Simulation summary

- polar orthorhombic ZrO₂ (space group 29) with cation-site Ca at 3.12% and compensating O vacancies on 1.56% of the O sublattice, biaxially strained (+2%) (001) film, single Zr₃₁CaO₆₃ SQS, coherent polarization reversal, O-crossing path through Pbcm (cation planes traversed): r2SCAN+rVV10 mean distance moved by the anions relative to the cations 0.737 angstrom, path-averaged Z* per anion -2.06 e
- alpha-quartz SiO₂, pair made of a F substitutional on O and a missing O atom, most stable configuration of each charge state: r²SCAN (remark: the supercell may bias an open shell's anisotropy; not checked against measurements) formation energy sensitivity to equibiaxial tensile strain in the (001) plane for the defect with charge 0, ∂E_form/∂ε -11 meV/%, lowest slope of formation energy vs. tensile strain among defect orientations, uniaxial stress along [100], charge 0 -24 meV/%, highest slope of formation energy vs. tensile strain among defect orientations, uniaxial stress along [100], charge 0 27 meV/%
- the reaction CH2CHCHC* → CHCHCHC* + H* on Si-terminated C54-TiSi2(111): rev-vdW-DF2 (remark: not checked against measurements; the surface itself rearranges) ΔE_rxn (species adsorbed separately) 0.12 eV
- the aqueous equilibrium [TaF2(OH)3(H2O)] ⇌ [TaF2(OH)4]⁻ + H⁺: PBE0-D3(BJ)/SMD//B3LYP-D4 with no outer waters and a literature proton hydration energy (remark: the same calculation in ωB97M-V/SMD missed its lab check; the method's mean absolute error on like measurements is 4.1 log units) negative base-10 logarithm of the acid dissociation constant at 25 °C 4.6
- the gas-phase reaction InMe2(OiPr) → InMe2 + OiPr: a collision-limit estimate on CCSD(T)//PBE0-D3(BJ) (remark: not checked against measurements) upper bound on log10(k∞/s⁻¹) at 200 °C -19.2, upper bound on log10(k∞/s⁻¹) at 300 °C -12.5, upper bound on log10(k∞/s⁻¹) at 400 °C -7.7
- B4 ZnO, pair made of a N substitutional on O and interstitial Li, charge 0, atom: Li with 2 O at 1.91 Å, 1 N at 1.93 Å and 6 Zn at 2.40 to 2.41 Å, part of the defect: r²SCAN ground-state q_Bader(Li) 0.83 e
- tetragonal (P42/nmc) phase of HfO₂ doped with Sr on 6.25% of cation sites, with 3.12% of the O sites vacant for charge compensation, lattice-matched to the polar phase's (111) plane under +2% biaxial strain, own minimum-energy orientation, cation disorder from a single Hf₃₀Sr₂O₆₂ SQS: r²SCAN (remark: not checked against measurements; the tetragonal cell is distorted, and is tetragonal only on average) minimum pseudocubic lattice parameter 5.122 angstrom, intermediate-length cell edge in the pseudocubic setting 5.130 angstrom, longest pseudocubic lattice constant 5.239 angstrom
- wurtzite CdS (#186), interstitial Co: DD-RSH-CAM r_min(Co–S), charge state q = +2 2.33 angstrom, r_min(Co–S), charge state q = +1 2.36 angstrom
- amorphous Ga-Zn oxide (Ga:Zn = 5:1), O atom (neighbours Ga at 1.83 Å (which has 3 O), Ga at 1.89 Å (5 O), Zn at 1.92 Å (4 O); 3.25 Å from the defect) at an O vacancy holding one H (charge 0; as H on metal; the missing O was bonded to 3 Ga; nearest metals Ga at 1.6 Å, Ga at 1.8 Å, Ga at 2.0 Å, Ga at 3.5 Å and Ga at 3.5 Å): r²SCAN (remark: a learned potential made the glass; the structure isn't a minimum in HSE06; this form is never the stable one in HSE06) local s spin magnetization inside the PAW sphere 0.002 electrons, n_p↑ − n_p↓ within the atomic PAW sphere 0.051 electrons
- CoPdP (P4/nmm), r2SCAN structure: r2SCAN + spin-orbit coupling Sharvin conductance per unit area through the (001) plane 0.218 ×10¹⁵ S/m², Sharvin conductance per unit area through the (100) plane 0.220 ×10¹⁵ S/m², Sharvin conductance per unit area through the (110) plane 0.214 ×10¹⁵ S/m², Sharvin conductance per unit area through the (101) plane 0.223 ×10¹⁵ S/m², Sharvin conductance per unit area through the (111) plane 0.214 ×10¹⁵ S/m²
- gaseous InH2(SMe), name: dihydrido(methanethiolato)indium: binary-encounter-Bethe (BEB) theory on Hartree-Fock orbitals with an ωB97M-V threshold (remark: not checked against measurements) maximum total electron-impact ionization cross section 11.6 Å², incident electron energy at maximum ionization cross section 67 eV
- MoO₂Cl adsorbed on Mo(110) with an O precoverage of 8.0 nm⁻², A = 1.12 nm²: rev-vdW-DF2 (remark: this method missed its lab check on clean surfaces; the layer rearranges into a higher form than its reference, and a lower one may exist) binding energy to the surface (negative if bound) -4.23 eV
- loss of one Br atom from adsorbed TaBr₄ to the surface, forming TaBr₃* and Br*, on Si-terminated TaSi₂(10-12): rev-vdW-DF2 length of the breaking Ta-Br bond in the transition state 3.44 angstrom, rigid-slab imaginary frequency at the first-order saddle point, given as a positive number 9 cm-1, net QTAIM charge on the adsorbate in the transition state -1.02 e, ΔE_ZPE‡ for the forward reaction 0.00 eV
- the aqueous cleavage of the Si-O bond of Si(CH3)(OH)2-OSiH3 (a cluster model of a low-k organosilicate) by HF with HCl, 3 further explicit waters, etchant at 1 mol/L, its parts already together, associative path: ωB97M-V/C-PCM//B3LYP-D4 (remark: this method missed its lab check) maximum Gibbs energy rise from the reactants or any minimum to a later transition state at 25 °C 59.8 kJ/mol, per-bond log10 TST rate (rate in s⁻¹) for 1 M preassociated etchant at T = 25 °C 2.3
- amorphous indium gallium zinc oxide (In:Ga:Zn = 2:1:1 in atomic ratio) with interstitial hydrogen, 171-atom supercell, sample 8: DD-PBE0 (remark: a learned potential made the glass; the activation energy is too high, to judge by measurements) migration energy for long-range transport measured from the global-minimum site, charge state +1 1.58 eV
- monoclinic HfO₂, C substitutional on O, O_3c site, defect charge +4, C relaxed to an interstitial-like position next to the vacated site, n_def = 1×10²⁰ cm⁻³, without scattering by free carriers, averaged over x, y and z: r2SCAN + T-matrix and Boltzmann transport (remark: this method missed its lab check on dopants that give free carriers; the defect's scattering is probably a little low; the host's anharmonic force constants fit less well than usual) phonon thermal conductivity at 300 K with mean free paths limited to 20 nm by boundary scattering 4.15 W/(m·K), phonon thermal conductivity at 300 K with mean free paths limited to 100 nm by boundary scattering 5.87 W/(m·K), phonon thermal conductivity at 300 K with mean free paths limited to 1000 nm by boundary scattering 7.94 W/(m·K)
- bond scission of adsorbed CH₃CHO that gives CH₃CO* and H* on ruthenium (10-15): harmonic transition-state theory on RPBE//rev-vdW-DF2 log10 of the forward rate constant in s⁻¹ at 200 °C 13.0, log10 of the forward rate constant in s⁻¹ at 300 °C 13.1, log10 of the forward rate constant in s⁻¹ at 400 °C 13.1, log₁₀(k_−1/s⁻¹), reverse step, per site with θ = 1 for each reacting adsorbate, T = 300 °C 10.0, reactive sticking coefficient at 300 °C (log10) 0.0
- amorphous In-Zn oxide (In:Zn = 1:1), In atom (neighbours O at 2.08, 2.11, 2.16, 2.21, 2.23 and 2.51 Å; nearest metal Zn at 3.00 Å; 3.27 Å from the defect) at interstitial H (charge 0; as H on metal; nearest metals Zn at 1.8 Å, Zn at 1.8 Å, In at 2.9 Å, In at 3.0 Å and Zn at 3.2 Å): LAK on r2SCAN geometries (remark: a learned potential made the glass; the structure isn't a minimum in HSE06; this form is never the stable one in HSE06) local s spin magnetization inside the PAW sphere -0.002 electrons, n_p↑ − n_p↓ within the atomic PAW sphere -0.002 electrons, net spin of d character in the atom's projector augmented-wave sphere 0.000 electrons
- O vacancy in amorphous SiO₂ stack with TaN(001) electrodes and 4.0 extra O per nm², mixed Si/Ta site (1 Si, 1 Ta), 2.2 Å from the electrode's outermost plane at interface 1, 8.0×10¹³ cm⁻²: LAK (remark: one site in one model; in the electrode's N vacancy, the O ends in a void beside the site; not checked against measurements) O scavenging energy with the electrode interior taking up this site's O interstitially (negative = energy gain) 3.97 eV, O scavenging energy with this site's O substituting at an already empty N site in the electrode (negative = energy gain) 4.29 eV
- InSb (#216), helium interstitial at an intrinsic-type stacking fault with (111) fault plane, charge state 0: PBEsol on rescaled r2SCAN geometries (VASP) (remark: not checked against measurements) E_seg at the most favorable fault site, negative for attraction to the fault -0.101 eV
- HfO2/SiO2 on Si(001), Si atom (bonded to 1 H at 1.49 Å, 2 O at 1.62 to 1.63 Å and 1 Si at 2.37 Å; bonded to the added H; 0.1 Å into the Si from the Si/SiO2 interface at the channel's upper face) at interstitial H (charge 0; spin moment 1 μB; 0.2 Å into the Si from the Si/SiO2 interface at the channel's upper face) in a stack: PBEsol ΔSCF on HSE06 geometries (remark: atoms' shifts narrowly missed their lab check; one small model of the interface; the mean of any spin-split line; the frozen core made Si's shifts 12% too large in test molecules) ΔE_B(Si 2p) referenced to the mean E_B inside the Si without the defect 1.77 eV
- amorphous oxide with a metal composition of In:Ga:Zn = 1:1:2, O atom (neighbours In at 2.11 Å (which has 4 O), Zn at 2.18 Å (4 O), Zn at 2.23 Å (5 O), In at 2.28 Å (5 O); 2.64 Å from the defect) at an O vacancy (charge +1; the missing O was bonded to 2 In and 1 Ga; nearest metals Ga at 1.8 Å, In at 2.2 Å, In at 2.2 Å, Ga at 3.3 Å and Ga at 3.5 Å): LAK on r2SCAN geometries (remark: not checked against measurements; a learned potential made the glass; it may ionize in a larger cell; this form is never the stable one in HSE06) isotropic hyperfine interaction constant of the ¹⁷O nucleus -60.4 MHz, principal value of A(¹⁷O) with the smallest magnitude -50.9 MHz, principal ¹⁷O HFCC (middle in magnitude) -51.3 MHz, ¹⁷O HFC tensor principal value of greatest magnitude -79.1 MHz
- gas-phase dissociation Ta(OMe) → Ta + OCH3: ωB97M-V//ωB97X-D3(BJ) (remark: not checked against measurements; includes a large, rough spin-orbit shift; an atom's spin-orbit lowering may be too small) D_0 4.22 eV
- polar orthorhombic HfO₂ (space group 29) with cation-site Ba at 3.12% and compensating O vacancies on 1.56% of the O sublattice, fully relaxed at zero stress, one Hf₃₁BaO₆₃ special quasirandom structure, uniform switching path that exchanges the polar and spacer layers: r²SCAN (remark: not checked against measurements) total energy change on polarization reversal with the dopant configuration frozen 26.8 meV per formula unit, c-axis spontaneous polarization, half the polarization change on switching 47.1 μC/cm2
- fluorine–gallium neutral-atom pair in isolation, lowest electronic state found, relative to the separated-atom limit: scalar-relativistic LDA (remark: not checked against measurements) pair interaction energy at an interatomic distance of 0.15 Å 9403.5 eV, pair interaction energy at an interatomic distance of 0.2 Å 5354.3 eV, pair interaction energy at an interatomic distance of 0.25 Å 3389.5 eV, pair interaction energy at an interatomic distance of 0.3 Å 2271.9 eV, pair interaction energy at an interatomic distance of 0.35 Å 1528.5 eV, pair interaction energy at an interatomic distance of 0.4 Å 1052.7 eV
- nitrogen vacancy (V_N) in the vicinity of the Si₃N₄/Si(001) interface, a-Si₃N₄ side, 0.3 Å from interface 1, site with 3 Si nearest neighbors: HSE (remark: one site in one model; the defect moves or rebonds away from this site) total spin moment in charge state -1 0.00 μ_B, d_min(Si–Si) across the vacancy, q = -1 2.57 angstrom
- H-covered Si(001)-2×1, with its top layer of Ge, reaction H* + H* → H2(g) (recombinative desorption) with one atom from each of two neighbouring top atoms that aren't dimerised (GeH-H and GeH-H), surface supercell of 2.36 nm²: transition-state theory on HSE06-D3(BJ)//r2SCAN+rVV10 with a ωB97M-V cluster correction (remark: r2SCAN+rVV10 missed its lab check on barriers; a lower path may exist) log10 of the rate constant in s⁻¹ at 400 °C -2.5, log10 of the rate constant in s⁻¹ at 600 °C 1.4, log10 of the rate constant in s⁻¹ at 800 °C 3.8, log10 of the rate constant in s⁻¹ at 1000 °C 5.5
- second transition state in the aqueous cleavage of the Si-H bond of Si(SiH3)(OH)2-H (a cluster model of silicon) by F⁻, 3 further explicit waters, etchant at 1 mol/L, associative path; at this point: Si-H breaks: ωB97M-V/SMD//B3LYP-D4 Wiberg bond index of the Si–H bond to the leaving group 0.12, IAO charge on the central Si atom 1.54 e, intrinsic atomic orbital (IAO) charge of the departing hydrogen -0.48 e
- gaseous SiH(NHtBu)2, name: bis(tert-butylamido)hydridosilicon: ωB97X-D3(BJ) lowest Hirshfeld spin population on one tert-butylamido ligand 0.08, highest Hirshfeld spin population on one tert-butylamido ligand 0.18
- gaseous SF5, name: sulfur pentafluoride: ωB97M-V//ωB97X-D3(BJ) (remark: not checked against measurements) IE_v 11.49 eV, EA_vert 2.46 eV, VDE of the anion 5.27 eV
- B4 Zn₀.₆₇Mg₀.₃₃O with 2.08 uncompensated O vacancies per 100 O sites, fully relaxed, one Zn₃₂Mg₁₆O₄₇ SQS, lowest unconstrained polarization switching pathway found for 48 f.u.: r²SCAN (remark: not checked against measurements; its saddle is one of uniform reversal) ferroelectric switching barrier 60.3 meV per formula unit
- gaseous CoCl2: PBE0-D3(BJ) molecular dipole 0.00 D, highest occupied molecular orbital eigenvalue, ε_HOMO -8.91 eV, theoretical E_gap (HOMO-LUMO) 5.10 eV, ZPE 6.2 kJ/mol, entropy at 298 K and standard pressure 286 J/(mol K), harmonic ν̃ of the most intense IR band 517 cm-1